Computed values

NbSnSe4, nanosheet by DFT-PBEsol → DOS near E_F (about ±0.2 eV) 0.435 states/eV per atom
PbSi2Ge3 (space group I-4m2, No. 119), on the lattice of SnSi2Ge3 by DFT-PBE (remark: doubtful) → DOS near E_F (about ±0.2 eV) 0.050 states/eV per atom
In2GaSb3 (space group P3m1, No. 156) by revPBE (remark: doubtful) → DOS near E_F (about ±0.2 eV) 0.032 states/eV per atom
B2 TiCo by DFT (r2SCAN) → DOS near E_F (about ±0.2 eV) 0.547 states/eV per atom, average v_F 4.340 10⁵ m/s, spin polarization ratio near the Fermi energy 65.93 %, largest single-site spin moment (m_max) 1.489 μ_B
GeSb2Te4 (space group R-3m), +2.4% biaxial strain in the (0001) plane, other dimensions held by DFT (r2SCAN) (remark: doubtful) → DOS near E_F (about ±0.2 eV) 0.328 states/eV per atom
MoFeGa (space group I4mm), +3.6% uniaxial strain along [001], other dimensions held by DFT (r2SCAN) (remark: doubtful) → DOS near E_F (about ±0.2 eV) 0.754 states/eV per atom, average v_F 2.913 10⁵ m/s
Sn4CSi3 (space group Pmm2, No. 25) by DFT (r2SCAN) → DOS near E_F (about ±0.2 eV) 0.159 states/eV per atom
Cd7Sn (space group P4/mmm) by SCAN → DOS near E_F (about ±0.2 eV) 0.353 states/eV per atom
PtPd2Ni3Si3 (space group Amm2, No. 38), -0.8% biaxial strain in the (010) plane by DFT-PBE → DOS near E_F (about ±0.2 eV) 0.249 states/eV per atom, strain energy per atom 1.024 meV/atom, average of the two in-plane principal stresses (tension taken as positive) -1.721 GPa
NiAgPt2 (space group P4/mmm) by rSCAN → DOS near E_F (about ±0.2 eV) 0.750 states/eV per atom, average v_F 4.323 10⁵ m/s, spin polarization ratio near the Fermi energy -42.38 %, largest single-site spin moment (m_max) 0.903 μ_B
TiWO5 (space group Amm2, No. 38), +1.5% biaxial strain in the (100) plane, other dimensions held by DFT-PBE → DOS near E_F (about ±0.2 eV) 0.071 states/eV per atom, strain energy per atom 7.830 meV/atom, average of the two in-plane principal stresses (tension taken as positive) 6.478 GPa
Ge5Sn3 (space group P3m1, No. 156), -2% biaxial strain in the (11-20) plane by PBE+D3 → DOS near E_F (about ±0.2 eV) 0.071 states/eV per atom, strain energy per atom 7.775 meV/atom, average of the two in-plane principal stresses (tension taken as positive) -2.244 GPa
TiNbCrN3 (space group P3m1, No. 156) by DFT-PBEsol → DOS near E_F (about ±0.2 eV) 0.408 states/eV per atom, spin polarization ratio near the Fermi energy -10.49 %, largest single-site spin moment (m_max) 2.218 μ_B
1T-FeCl2 by DFT-PBE → DOS near E_F (about ±0.2 eV) 0.757 states/eV per atom, average v_F 1.612 10⁵ m/s, spin polarization ratio near the Fermi energy -100 %, largest single-site spin moment (m_max) 3.534 μ_B [expt.: FeCl2 (hexagonal, R-3m): ordered moment = 4.4 μB (for Fe, neutron diffraction)]
Sr2TiRuO6 (space group P4/mmm), -3% biaxial strain in the (001) plane by DFT-PBE → DOS near E_F (about ±0.2 eV) 0.454 states/eV per atom, strain energy per atom 25.98 meV/atom, average of the two in-plane principal stresses (tension taken as positive) -11.38 GPa
Sr2TaSnO6 (space group P4/mmm) by revPBE+SOC → DOS near E_F (about ±0.2 eV) 0.123 states/eV per atom
RuCo3Ni2 (space group Pmmm, No. 47) by MS2 → DOS near E_F (about ±0.2 eV) 0.928 states/eV per atom, spin polarization ratio near the Fermi energy -16.53 %, largest single-site spin moment (m_max) 1.826 μ_B
Cs2PtAuH6 (space group Fm-3m, No. 225) by PW91 → DOS near E_F (about ±0.2 eV) 0.153 states/eV per atom, elastic stiffness coefficient c11 -4.36 GPa, elastic stiffness coefficient c12 34.87 GPa, elastic stiffness coefficient c44 18.42 GPa
NiFe (space group P-6m2, No. 187) by DFT-PBE → DOS near E_F (about ±0.2 eV) 0.879 states/eV per atom, average v_F 3.276 10⁵ m/s, spin polarization ratio near the Fermi energy -58.84 %, largest single-site spin moment (m_max) 2.524 μ_B [expt.: Fe0.5Ni0.5 (alloy, Fm-3m): ordered moment = 2.54 μB (single crystal, for Fe, 300 K, disordered, neutron scattering)]
Rb2Sn2O5 (space group P4/mmm, No. 123) by DFT-PBE → DOS near E_F (about ±0.2 eV) 0.083 states/eV per atom, G_VRH 33.41 GPa, aggregate Young's modulus Y (VRH) 85.75 GPa, elastic stiffness coefficient c11 121.0 GPa, elastic stiffness coefficient c12 92.25 GPa, elastic stiffness coefficient c13 27.68 GPa
NaBaInP2 (space group P-4m2, No. 115) by DFT (LDA) (remark: doubtful) → DOS near E_F (about ±0.2 eV) 0.334 states/eV per atom
Co5Ge2Si3 (space group P4/mmm, No. 123) by DFT-PBEsol → DOS near E_F (about ±0.2 eV) 0.626 states/eV per atom, spin polarization ratio near the Fermi energy -25.57 %, largest single-site spin moment (m_max) 0.560 μ_B
shandite-type Ni3Sn2S2, at 5 GPa by DFT-PBE → DOS near E_F (about ±0.2 eV) 0.477 states/eV per atom
NiAs-type PtBi by DFT (LDA) → DOS near E_F (about ±0.2 eV) 0.457 states/eV per atom, average v_F 9.004 10⁵ m/s
HfNbCN (space group P3m1) by DFT-PBE → DOS near E_F (about ±0.2 eV) 0.670 states/eV per atom, average v_F 2.930 10⁵ m/s
Ti4PtSi3 (space group Pm, No. 6) by DFT-PBEsol → DOS near E_F (about ±0.2 eV) 0.798 states/eV per atom
ZrAg3B2 (space group P6/mmm, No. 191) by DFT-PBEsol → DOS near E_F (about ±0.2 eV) 0.364 states/eV per atom
Zr5C2N3 (space group R-3m), +2.4% biaxial strain in the (0001) plane by r2SCAN+rVV10 → DOS near E_F (about ±0.2 eV) 0.235 states/eV per atom
PdSe (space group Fm-3m) by DFT (LDA) → DOS near E_F (about ±0.2 eV) 0.564 states/eV per atom, average v_F 9.617 10⁵ m/s
CdSiAs2 (space group P3m1), at 2 GPa by DFT (r2SCAN) → DOS near E_F (about ±0.2 eV) 0.324 states/eV per atom, average v_F 4.092 10⁵ m/s
TaMoS4 (space group P-6m2, No. 187), +2.4% biaxial strain in the (0001) plane by vdW-DF-cx → DOS near E_F (about ±0.2 eV) 0.406 states/eV per atom
WMoCo6 (space group P-6m2, No. 187) by WC → DOS near E_F (about ±0.2 eV) 0.883 states/eV per atom, spin polarization ratio near the Fermi energy -2.71 %, largest single-site spin moment (m_max) 0.263 μ_B